[r²SCAN+rVV10] bare Ru(0001) surface, reaction HfCp(NMe2)3 → C11H22HfN3* + H* (by C-H scission; HfCp(NMe2)3 = (cyclopentadienyl)tris(dimethylamido)hafnium) at a full inhibitor layer of (dimethylamino)dimethyl(octyl)silane (bound by SiMe2(nOct)(NMe2) → SiC12H28N* + ½ H2; 1.9 per nm²), less one molecule per cell,, simulation cell cross-section 1.57 nm² (remark: the reference layer relaxed to a lower form): Bader charge of the reacting Ru atom at the transition state = 0.06 e, Bader charge of the reacting C atom at the transition state = 0.26 e, Bader charge of the reacting H atom at the transition state = -0.10 e